{"formula": "rhombohedral RbYbO₂", "sg": "R3̄m", "case": "N substitutional on O (NO), 1 in 14", "xc": "SevenNet-l3i5 (machine-learned potential)", "substitution energy [eV]": 4.51}
{"formula": "tetragonal Nb₄RhPt₃", "sg": "P4/mmm", "xc": "r2SCAN meta-GGA", "energy of formation [eV/atom]": -0.64}
{"formula": "hexagonal Ru₂B₃", "sg": "P6₃/mmc", "case": "Hf substitutional on Ru (HfRu), 1 in 16", "xc": "HISS+SOC", "density of states within about 0.4 eV of the Fermi level [states/eV per atom]": 0.142}
{"formula": "rhombohedral Hf₃ZrS₈", "sg": "R3̄m", "case": "freestanding sheet, 1 layer", "xc": "rev-vdW-DF2", "ionization energy [eV]": 6.53}
{"formula": "tetragonal Na₃CrO₄(100) slab", "sg": "I4̄2m", "case": "12.5 Å film", "xc": "PET-OMat-S (machine-learned potential)", "surface energy [J/m2]": 0.68}
{"formula": "monoclinic RhPtCu₂", "sg": "Cm", "case": "Fe substitutional on Pt (FePt), 1 in 9", "xc": "r2SCAN meta-GGA", "density of states within about 0.4 eV of the Fermi level [states/eV per atom]": 0.821, "spin polarisation near the Fermi level [%]": -19.27, "largest spin moment on one atom [μB]": 3.309}
{"formula": "tetragonal Y₃Ge₂(100) slab", "sg": "P4/mbm", "case": "3.8 Å film", "xc": "r2SCAN meta-GGA", "mean distance to the nearest neighbour [Å]": 2.788, "distance between the film's outermost nuclei [Å]": 2.707, "shortest distance between two atoms [Å]": 2.559}
{"formula": "tetragonal TlInF₃(101) slab", "sg": "I4/mmm", "case": "12.7 Å film", "xc": "r2SCAN meta-GGA", "mean distance to the nearest neighbour [Å]": 2.249, "distance between the film's outermost nuclei [Å]": 12.26, "shortest distance between two atoms [Å]": 2.090}
{"formula": "tetragonal Zr₄ZnGa(101) slab", "sg": "P4/mcc", "case": "8.2 Å film", "xc": "MS-PBEl", "work function [eV]": 3.43}
{"formula": "tetragonal Zr₃MoRh₂", "sg": "P4/mmm", "case": "Ti substitutional on Zr (TiZr) (14-fold site), 1 in 12", "xc": "DFT (PBEsol)", "density of states within about 0.4 eV of the Fermi level [states/eV per atom]": 0.692}
{"formula": "Cu3BiO4", "sg": "Pm-3n", "case": "S substituting for O, 1 in 16", "xc": "HSE06 hybrid DFT", "density of states within about 0.4 eV of the Fermi level [states/eV per atom]": 0.301}
{"formula": "orthorhombic Mg₂LaY₂(001) slab", "sg": "Cmcm", "case": "8.2 Å film", "xc": "HSE06 hybrid DFT", "density of states within about 0.2 eV of the Fermi level [states/eV per atom]": 1.016}